Computed values

According to HSE06 on r2SCAN geometries, a Ga atom (bonded to 4 O at 1.82 to 1.86 Å) in low-density non-crystalline InGaZnO<sub>4</sub> (mass density 5.53 g/cm³) (pristine, quenched model 2) (remark: such values missed their lab check; a learned potential made the glass; the sign means little, as η is near 1) has a quadrupole interaction constant C_Q of the ⁷¹Ga nucleus of -13.1 MHz.